First-principles data

Crystal & Space group & Functional & Hyperbolic bandwidth [eV] & Absorptive part ε$_{2}$ of the interband dielectric function averaged from 800 to 2500 nm \\
\hline
Ti6C2O3N & C2/m & DFT (r2SCAN) & 0.69 & 11 \\
Al$_{8}$Ca$_{3}$Pd$_{3}$ & C2/m & DFT (r2SCAN) & 0.00 & 41 \\